[HSE06 hybrid DFT] C2H10CdCl4N2 (010) [P21/c, #14], HCl termination above H, from the bulk band edges: electron affinity = 2.80 eV
[HSE06 hybrid DFT] Gd5Y3O12 [I212121], (101) surface, ending in GdO2 over Y2O, from the bulk band edges: electron affinity = 0.48 eV
[r2SCAN meta-GGA] AlGdO3 (11-20) [R-3c, #167], 2 O termination above O, from the bulk band edges: electron affinity = 2.51 eV
[r2SCAN+U] V2InO6 (010) [C2, #5], InO2 termination above V, from the bulk band edges: electron affinity = 4.67 eV